DFT-r2SCAN gives Sr2Cu2CoO2S2 [I4/mmm] an average QTAIM atomic volume of Sr of 16.6 Å^3, an average QTAIM atomic volume of Cu of 12.8 Å^3, an average QTAIM atomic volume of Co of 10.6 Å^3, an average QTAIM atomic volume of O of 12.6 Å^3 and an average QTAIM atomic volume of S of 23.3 Å^3.

DFT-r2SCAN gives SrCaSi2 [Pmc21] an average QTAIM atomic volume of Sr of 20.6 Å^3, an average QTAIM atomic volume of Ca of 16.0 Å^3 and an average QTAIM atomic volume of Si of 33.1 Å^3.

DFT-r2SCAN predicts that Sr2NpPuN4 [P2/m] has an average QTAIM atomic volume of Sr of 17.4 Å^3, an average QTAIM atomic volume of Np of 17.5 Å^3, an average QTAIM atomic volume of Pu of 17.5 Å^3 and an average QTAIM atomic volume of N of 15.8 Å^3.

r²SCAN+rVV10 gives RbZnSnCl5 [C2/c] an average QTAIM atomic volume of Rb of 29.0 Å^3, an average QTAIM atomic volume of Zn of 12.7 Å^3, an average QTAIM atomic volume of Sn of 22.6 Å^3 and an average QTAIM atomic volume of Cl of 34.8 Å^3.

DFT-r2SCAN gives Ca2Au3Ga6 [P-62m] an average QTAIM atomic volume of Ca of 14.2 Å^3, an average QTAIM atomic volume of Au of 28.2 Å^3 and an average QTAIM atomic volume of Ga of 18.1 Å^3.

r²SCAN+rVV10 gives MnIrSe4 [P2/m] an average QTAIM atomic volume of Mn of 10.5 Å^3, an average QTAIM atomic volume of Ir of 17.1 Å^3 and an average QTAIM atomic volume of Se of 23.4 Å^3.

r²SCAN+U gives Li4Fe3Cr3Nb2O16 [Cm] an average QTAIM atomic volume of Li of 3.0 Å^3, an average QTAIM atomic volume of Fe of 7.6 Å^3, an average QTAIM atomic volume of Cr of 7.7 Å^3, an average QTAIM atomic volume of Nb of 9.2 Å^3 and an average QTAIM atomic volume of O of 13.3 Å^3.

DFT-r2SCAN gives Th2Ni7 [R-3m] an average QTAIM atomic volume of Th of 20.2 Å^3 and an average QTAIM atomic volume of Ni of 12.8 Å^3.

r²SCAN+rVV10 predicts that C9H9Cl2NO [P-1] has an average QTAIM atomic volume of C of 9.6 Å^3, an average QTAIM atomic volume of H of 6.3 Å^3, an average QTAIM atomic volume of O of 17.5 Å^3, an average QTAIM atomic volume of N of 11.2 Å^3 and an average QTAIM atomic volume of Cl of 30.1 Å^3.

r²SCAN+rVV10 gives RbGeCl3 [P21/m] an average QTAIM atomic volume of Rb of 27.2 Å^3, an average QTAIM atomic volume of Ge of 21.3 Å^3 and an average QTAIM atomic volume of Cl of 32.9 Å^3.

DFT-r2SCAN gives Y3Mn2C6 [P63/m] an average QTAIM atomic volume of Y of 14.6 Å^3, an average QTAIM atomic volume of Mn of 12.9 Å^3 and an average QTAIM atomic volume of C of 12.0 Å^3.

DFT-r2SCAN gives Au14SnGe [Amm2] an average QTAIM atomic volume of Au of 18.2 Å^3, an average QTAIM atomic volume of Sn of 16.9 Å^3 and an average QTAIM atomic volume of Ge of 15.8 Å^3.

r²SCAN+rVV10 predicts that BaCu2AlSe4 [I222] has an average QTAIM atomic volume of Ba of 25.8 Å^3, an average QTAIM atomic volume of Cu of 16.0 Å^3, an average QTAIM atomic volume of Al of 5.9 Å^3 and an average QTAIM atomic volume of Se of 32.6 Å^3.

DFT-r2SCAN gives Nb2VAlB8 [P6/mmm] an average QTAIM atomic volume of Nb of 11.6 Å^3, an average QTAIM atomic volume of V of 8.1 Å^3, an average QTAIM atomic volume of Al of 4.2 Å^3 and an average QTAIM atomic volume of B of 8.6 Å^3.

DFT-r2SCAN predicts that Tb5Si3C [P63/mcm] has an average QTAIM atomic volume of Tb of 17.9 Å^3, an average QTAIM atomic volume of Si of 31.8 Å^3 and an average QTAIM atomic volume of C of 16.9 Å^3.

DFT-r2SCAN predicts that CaIn2ZrO6 [R3] has an average QTAIM atomic volume of Ca of 11.7 Å^3, an average QTAIM atomic volume of In of 12.2 Å^3, an average QTAIM atomic volume of Zr of 10.4 Å^3 and an average QTAIM atomic volume of O of 14.2 Å^3.